{"compound": "CdAu2GeTe2S2", "space_group": "C2", "system": "(101) surface", "method": "RPBE", "remark": "relaxed again to a c axis 13% longer than its try's", "RPBE-calculated hydrogen adsorption energy ΔE_H* [eV]": -0.22}
{"compound": "EuYIn", "space_group": "P6_3/mmc", "system": "(10-12) surface plane", "method": "RPBE", "RPBE-calculated hydrogen adsorption energy ΔE_H* [eV]": -0.81, "adsorption energy of NH calculated with the RPBE functional [eV]": -1.85, "RPBE adsorption energy of H relative to that of NH [eV]": 1.05}
{"compound": "Co3AgN", "space_group": "Pm-3m", "system": "(100) surface plane", "method": "RPBE", "RPBE-calculated hydrogen adsorption energy ΔE_H* [eV]": -0.25, "RPBE-calculated nitrogen adsorption energy ΔE_N* [eV]": -0.19, "hydrogen adsorption energy minus nitrogen adsorption energy calculated with the RPBE functional [eV]": -0.056}
{"compound": "Ho2NiIn", "space_group": "Cmcm", "system": "(010) surface plane, slab: large", "method": "RPBE", "RPBE-calculated hydrogen adsorption energy ΔE_H* [eV]": -0.668, "adsorption energy of CO calculated with the RPBE functional [eV]": -1.72, "RPBE adsorption energy of H relative to that of CO [eV]": 1.05}
{"compound": "Sn3S", "space_group": "Pmm2", "system": "(010) surface plane", "method": "RPBE", "remark": "relaxed again to a volume 9% larger than its try's", "RPBE-calculated hydrogen adsorption energy ΔE_H* [eV]": 0.34, "adsorption energy of OH calculated with the RPBE functional [eV]": 0.12, "RPBE adsorption energy of H relative to that of OH [eV]": 0.22}
{"compound": "V8Co", "space_group": "I4/mmm", "system": "(110) surface plane", "method": "RPBE", "RPBE-calculated hydrogen adsorption energy ΔE_H* [eV]": -0.88, "RPBE-calculated sulfur adsorption energy ΔE_S* [eV]": -3.02, "hydrogen adsorption energy minus sulfur adsorption energy calculated with the RPBE functional [eV]": 2.14}
{"compound": "ZrCo2B2", "space_group": "I4/mmm", "system": "(001) surface", "method": "RPBE", "RPBE-calculated hydrogen adsorption energy ΔE_H* [eV]": -0.37}
{"compound": "MnGaSn", "space_group": "I4/mmm", "system": "(001) surface plane", "method": "RPBE", "RPBE-calculated hydrogen adsorption energy ΔE_H* [eV]": 0.21}
{"compound": "Rh3AuZn4", "space_group": "Pmmm", "method": "RPBE", "RPBE-calculated hydrogen adsorption energy ΔE_H* [eV]": -0.49, "adsorption energy of OH calculated with the RPBE functional [eV]": 0.38}
{"compound": "Er3Cu4Ge4", "space_group": "Immm", "system": "(121) surface plane", "method": "RPBE", "RPBE-calculated hydrogen adsorption energy ΔE_H* [eV]": -0.33, "RPBE-calculated sulfur adsorption energy ΔE_S* [eV]": -1.98, "hydrogen adsorption energy minus sulfur adsorption energy calculated with the RPBE functional [eV]": 1.66}
{"compound": "Hf3Co", "space_group": "Cmcm", "system": "(010) surface plane", "method": "RPBE", "RPBE-calculated hydrogen adsorption energy ΔE_H* [eV]": -1.01, "RPBE-calculated sulfur adsorption energy ΔE_S* [eV]": -3.35, "hydrogen adsorption energy minus sulfur adsorption energy calculated with the RPBE functional [eV]": 2.34}
{"compound": "Ta2Mo", "space_group": "I4/mmm", "method": "RPBE", "RPBE-calculated hydrogen adsorption energy ΔE_H* [eV]": -0.77}